Simulation summary

Task: estimate the DD-PBE0 on HSE06 geometries result for the point defect Hg(Sn) in rutile tin(IV) oxide (charge -1, spin 1/2, about C2h symmetry, nucleus: Sn with 6 O at 2.05 to 2.07 Å, 6.73 Å from the atom with the most spin, mean of 2 alike) (remark: the isotropic part lacks core polarization).
Answer: isotropic ¹¹⁹Sn hyperfine coupling a -13.7 MHz and axial ¹¹⁹Sn hyperfine coupling b (A∥ = a + 2b) -2.52 MHz

Q: What does transition-state theory on PBEsol with r2SCAN+rVV10's prefactor give for a lone Ta adatom at a square-microfaceted A step on Ir(111) (remark: the same calculation in r2SCAN+rVV10 missed its lab check on barriers)?
A: The rate per path of descending the step by a hop (25 °C) is 3.5e-10 s⁻¹, the rate per path of descending the step by a hop (100 °C) is 8.8e-06 s⁻¹, the rate per path of descending the step by a hop (250 °C) is 0.94 s⁻¹ and the rate per path of descending the step by a hop (400 °C) is 570 s⁻¹.

Q: What does rev-vdW-DF2 give for MoO₂Cl₂ on clean Ru(101̄0) (coverage 1.09 per nm², intact) (remark: at best metastable, as a reacted form is lower in r2SCAN+rVV10)?
A: The shortest bond from adsorbate Mo to surface Ru is 2.55 Å.

Q: What does harmonic transition-state theory on optB88-vdW//rev-vdW-DF2 give for the surface step SiH₂Cl₂* → SiHCl₂* + H* on the Ni termination of δ-Ni₂Si(100) (cell axes b < a < c) covered beforehand with 2.9 PF₃ per nm² (1.05 nm² cell) (remark: the same calculation in rev-vdW-DF2 missed its lab check on clean surfaces' barriers; the layer rearranges into a higher form than its reference, and a lower one may exist; it may split as it lands)?
A: The log10 of the forward rate constant in s⁻¹ (200 °C) is 12.8, the log10 of the forward rate constant in s⁻¹ (300 °C) is 12.9 and the log10 of the forward rate constant in s⁻¹ (400 °C) is 13.0.

Q: What does optB88-vdW//rev-vdW-DF2 give for dissociation of adsorbed CH₃C(CH₃)N into CH₃C(CH₂)N* and H* on Al-terminated NiAl(100) (remark: the same calculation in rev-vdW-DF2 missed its lab check)?
A: The activation barrier from the adsorbed reactant is 0.89 eV.

Task: estimate the r2SCAN+rVV10 result for rock salt Zn0.67Mg0.33O with S on 2.08% of the anion sites (stress-free, one quasi-random Zn32Mg16O47S cell).
Answer: effective coordination number of Zn 5.9, mean bond length of Zn 2.133 Å, effective coordination number of Mg 6.0, mean bond length of Mg 2.107 Å, effective coordination number of O 5.9 and mean bond length of O 2.121 Å

Task: estimate the DFT-r2SCAN result for Mg interstitial in a-Ru₇₀Ta₃₀ (relaxed from the largest voids, mean over sites) (remark: not checked against measurements; a learned potential made the glass).
Answer: solution energy (against bulk Mg) 0.67 eV

Q: What does HSE06 + transition-state theory with a kT/h prefactor give for trivalent Si center back-bonded to two Si atoms and one O atom near the Si(001)/HfSiO₄ interface (0.7 Å into the Si from interface 1, the upper (001) face of Si against HfSiO4, total charge +1, reaction: Si-H + H in a bond of the channel → bare Si + H2) (remark: one path at one site in one model; this method missed its lab check)?
A: The log10 of the zero-point-corrected reverse rate per second (at 125 °C) is 4.4 and the log10 of the zero-point-corrected reverse rate per second (at 400 °C) is 8.1.

Q: What does r2SCAN+rVV10//rev-vdW-DF2 give for the reaction 5 MoOCl4(g) + 26 SiH2I2(g) → Mo5Si3(s) + 5 SiCl4(g) + 13 SiI4(g) + 5 SiO(g) + 26 H2(g) (remark: this method missed its lab check, putting depositions too far uphill)?
A: The electronic reaction energy is -7.56 eV, the reaction free energy with each gas at 1 bar (200 °C) is -15.85 eV, the reaction free energy with each gas at 1 bar (300 °C) is -17.37 eV and the reaction free energy with each gas at 1 bar (400 °C) is -18.93 eV.

Task: estimate the DFT-HSE06 result for V(O)-V(Ge) in α-quartz germanium(IV) oxide (P3₁21) (charge +1, spin 1/2, about C1 symmetry, nucleus: O with 2 Ge at 1.74 to 1.75 Å, 2.87 Å from the atom with the most spin).
Answer: principal ¹⁷O hyperfine value (smallest in size) -8.44 MHz, principal ¹⁷O hyperfine value (middle in size) -8.49 MHz, principal ¹⁷O hyperfine value (largest in size) -16.4 MHz and core-polarization part of the isotropic ¹⁷O hyperfine coupling 1.75 MHz

Task: estimate the RPBE on r2SCAN geometries result for Pt on Ru's site in amorphous Ru50Ti50 (mean over sites) (remark: not checked against measurements; a learned potential made the glass).
Answer: substitution energy (against bulk Pt and bulk Ru) -0.86 eV

Task: estimate the DFT-PBEsol result for the band of the rock of NH2 bonded to Si (mixed with the bend of CH bonded to two C and Ru; 2 modes per cell) at the reacting site after the step N-H* + Ru(EtCp)(dmpd) → N-Ru(EtCp)* + Hdmpd (dmpd = 2,4-dimethylpentadienyl) on β-Si₃N₄(0001) with 6.0 NH₂/nm² and 6.0 NH/nm² (1.5 nm² cell) (remark: such values missed their lab check in r2SCAN+rVV10; the product may have lower forms).
Answer: harmonic wavenumber (intensity-weighted mean) 894 cm-1

Q: What does LC-ωPBE give for a near-interface Ga dangling bond with three N back-bonds at SiO₂ on both polar faces of Al₀.₂₅Ga₀.₇₅N (0.6 Å into the Al0.25Ga0.75N from interface 1, the metal face, (0001), of Al0.25Ga0.75N against SiO2, total charge 0, reaction: among the atoms of Ga• + NH3, a step that breaks N-H and forms Ga-H) (remark: one path at one site in one model; a more direct path may be much lower; not checked against measurements)?
A: The energy of the transition state relative to the neutral dangling bond alone and NH3 in the gas is 0.26 eV.

Q: What does r2SCAN-D4//ωB97X-D3(BJ) give for the initial complex formed between W(CH₃O)₂Cl₃ and CH₃OH in the gas phase before protolytic cleavage to W(CH₃O)₃Cl₂ and HCl (doublet) (remark: not checked against measurements; strong spin-orbit coupling is left out)?
A: The enthalpy at 298 K relative to the separated reactants is -93.6 kJ/mol.

Task: estimate the DFT-r2SCAN result for an O atom (bonded to 1 Ga and 2 Zn; 3.94 Å from the defect) at interstitial H (charge -1; as a hydroxyl; nearest metals Zn at 2.4 Å, Zn at 2.4 Å, Zn at 2.7 Å, Zn at 2.9 Å and Ga at 3.3 Å) in non-crystalline Ga-Zn oxide of metal composition Ga:Zn = 1:2 (remark: such values missed their lab check; a learned potential made the glass; metals trap two of the electrons, and in HSE06 such forms are almost never as stable as charge +1; includes a lasting rearrangement of the glass).
Answer: quadrupole coupling C_Q of ¹⁷O 5.24 MHz and field-gradient asymmetry η 0.57

Q: What does DFT-PBEsol give for adsorbed Si* on the (110) facet of molybdenum (Im3̄m) (unreconstructed, with the step along [1-11], on the vicinal (5 4 -1) surface with terraces 11.5 Å wide, one Si per 8.1 Å of step, with Si in the terrace's middle, bonded to 2 Mo of the terrace)?
A: The height above the unrelaxed terrace is 1.83 Å and the shortest Si-Mo distance is 2.41 Å.

Q: What does DFT-r2SCAN give for O-deficient site (V_O) with added F close to the a-Al₂O₃/a-SiO₂ interface (1.7 Å into the amorphous SiO2 from interface 1) (remark: one site in one model; includes a wider rearrangement of the stack; not checked against measurements)?
A: The binding energy (positive if bound) relative to interstitial F 4.7 Å into the amorphous SiO2 (Fermi level at the CBM of amorphous Al2O3) is 0.33 eV.

Task: estimate the DFT-r2SCAN result for an O atom (bonded to 3 Ga; 1.85 Å from the defect) at an O vacancy (charge +2; the missing O was bonded to 3 Ga; nearest metals Ga at 1.8 Å, Ga at 1.9 Å, Ga at 2.6 Å, Ga at 3.2 Å and Ga at 3.3 Å) in amorphous Ga-Zn oxide (Ga:Zn = 5:1) (remark: such values missed their lab check; a learned potential made the glass; includes a lasting rearrangement of the glass).
Answer: quadrupole coupling C_Q of ¹⁷O 5.40 MHz and field-gradient asymmetry η 0.39

Q: What does transition-state theory on rev-vdW-DF2 with r2SCAN+rVV10's prefactor give for a single W adatom on bare WC(0001), ending in W (remark: the same calculation in r2SCAN+rVV10 missed its lab check on barriers)?
A: The rate per path of hopping in the easiest direction (25 °C) is 1300 s⁻¹, the rate per path of hopping in the easiest direction (100 °C) is 93000 s⁻¹, the rate per path of hopping in the easiest direction (250 °C) is 1.2e+07 s⁻¹ and the rate per path of hopping in the easiest direction (400 °C) is 1.7e+08 s⁻¹.

Q: What does PBE0-D4//rev-vdW-DF2 give for solid Dy(thd)3(bipy) (molecular crystal, space group P-1, 2 formula units per primitive cell) (remark: the same calculation in rev-vdW-DF2 missed its lab check on differences between like compounds)?
A: The static sublimation energy (no vibrations) is 174.6 kJ/mol, the sublimation enthalpy at 298 K is 170.3 kJ/mol and the D4 dispersion part of the static sublimation energy is 220.1 kJ/mol.

Q: What does r2SCAN+rVV10 on rev-vdW-DF2 geometries give for an ordered monolayer of the phosphonic acid C8H19O3P (R-PO(OH)2 → RPO3H* + H*, R = octyl, H* on a surface anion) on uncoated MgO(100) substrate (4.55 molecules per nm², 2 per cell) (remark: this kind of calculation missed its lab check; such changes were mostly too negative; protons moved, so the layer isn't quite the equation's product; the molecules pull a cation off the surface, and may etch it)?
A: The change in work function on coating (the step in the vacuum level, with no band bending) is 0.17 eV.

Q: What does DFT-HSE06 give for B on Si's site next to interstitial F in 4H-SiC (P63mc) (4H polytype, charge -1, spin 1/2, on the quasi-cubic site of Si, about C1 symmetry, nucleus: C with 4 Si at 1.88 to 1.91 Å, 3.31 Å from the atom with the most spin) (remark: this charge is never the stable one)?
A: The principal ¹³C hyperfine value (smallest in size) is 20.8 MHz, the principal ¹³C hyperfine value (middle in size) is 21.0 MHz, the principal ¹³C hyperfine value (largest in size) is 28.9 MHz and the core-polarization part of the isotropic ¹³C hyperfine coupling is -2.22 MHz.

Task: estimate the DFT-r2SCAN result for an In atom (bonded to 5 O; 3.21 Å from the defect) at an O vacancy holding two H (charge 0; as two H on metals; the missing O was bonded to 1 In and 2 Ga; nearest metals Ga at 2.0 Å, In at 2.1 Å, Ga at 2.5 Å, In at 3.0 Å and Ga at 3.4 Å) in amorphous multicomponent oxide with In, Ga and Zn cations in a mole ratio of 2:3:1 (remark: such values missed their lab check, which had only other elements; a learned potential made the glass).
Answer: quadrupole coupling C_Q of ¹¹⁵In 146 MHz and field-gradient asymmetry η 0.89

Task: estimate the DFT-HSE06 result for N(Si)-Au(Si) in diamond cubic elemental silicon (in its lowest form at each charge).
Answer: change in formation energy at a hydrostatic volume change of -1.5% (charge +1, Fermi level at the valence band top) -179 meV, change in formation energy at a hydrostatic volume change of +1.5% (charge +1, Fermi level at the valence band top) 159 meV, change in formation energy at -2% biaxial strain in the (001) plane in the most favourable orientation (charge +1, Fermi level at the valence band top) -368 meV, change in formation energy at +2% biaxial strain in the (001) plane in the most favourable orientation (charge +1, Fermi level at the valence band top) 301 meV, change in formation energy at -1% strain under uniaxial stress along [110] in the most favourable orientation (charge +1, Fermi level at the valence band top) -119 meV and change in formation energy at +1% strain under uniaxial stress along [110] in the most favourable orientation (charge +1, Fermi level at the valence band top) 28 meV